Simulation summary

compound & system & method & remark & d_Mo-H [Å] & Mo-Mo bond length (min) [Å] & longest Mo–Mo bond length [Å] & Mo(surface)-Si(adsorbate) bond distance [Å] \\
\hline
uncovered (110) face of molybdenum & surface Mo atom (bonded to H and 10 Mo, and to Si of the adsorbate; level with the adsorbate-free surface's top heavy atom; one of 2 alike) beside reacted SiH2(NEt2)2 (split into C8H21N2Si (on Mo) and H (on Mo)), at a coverage of 0.65/nm² & r2SCAN+rVV10 & other products may be lower & 1.81 & 2.67 & 3.16 & 2.51 \\